Simulation summary

Q: What does r2SCAN give for Au8GeSb2 [C2/m]?
A: The electrons per atom (filled shells, Au 5d) is 9.7, the band centre from the Fermi level (filled shells, Au 5d) is -4.59 eV, the electrons per atom (filled shells, Ge 4s) is 1.7, the band centre from the Fermi level (filled shells, Ge 4s) is -8.96 eV, the electrons per atom (filled shells, Ge 4p) is 2.9 and the band centre from the Fermi level (filled shells, Ge 4p) is -4.42 eV.

Task: estimate the r²SCAN+rVV10 result for C16H12I2MnN8 [C2/c].
Answer: electrons per atom (filled shells, Mn 3d) 5.3, band centre from the valence band top (filled shells, Mn 3d) -2.14 eV, electrons per atom (filled shells, C 2p) 2.4, band centre from the valence band top (filled shells, C 2p) -6.26 eV, electrons per atom (filled shells, N 2p) 3.3 and band centre from the valence band top (filled shells, N 2p) -4.92 eV

Task: estimate the r2SCAN result for YGaIrO6 [P-31c].
Answer: electrons per atom (filled shells, Ir 5d) 6.0, band centre from the valence band top (filled shells, Ir 5d) -4.94 eV, electrons per atom (filled shells, O 2p) 4.9 and band centre from the valence band top (filled shells, O 2p) -3.09 eV

Task: estimate the r2SCAN result for Eu2(CO3)3 [C2].
Answer: electrons per atom (filled shells, O 2p) 4.7 and band centre from the valence band top (filled shells, O 2p) -3.00 eV